DFT results

Task: estimate the r2SCAN result for a (001)-oriented LiLa2HO3 surface (Immm) (O-terminated, with La beneath).
Answer: average surface stress (f_xx + f_yy)/2 (positive in tension) 4.2 N/m

Q: What does r²SCAN+rVV10 give for a self-trapped hole in Cd3ZnTe4 (I-42m) (remark: no self-trapped carrier was found)?
A: The self-trapping energy E_ST is 0.00 eV.